A Zn atom (bonded to 3 O; to 4 O without the defect; 2.56 Å from the defect) at an O vacancy (charge 0; the missing O was bonded to 2 In and 1 Zn; nearest metals In at 1.7 Å, In at 2.0 Å, Zn at 2.6 Å, Ga at 3.4 Å and Ga at 3.7 Å) in amorphous InGaZnO4 (a-InGaZnO4) was studied in HSE06 on r²SCAN geometries (remark: such values missed their lab check; a learned potential made the glass), where its quadrupole coupling C_Q of ⁶⁷Zn equals 52.3 MHz.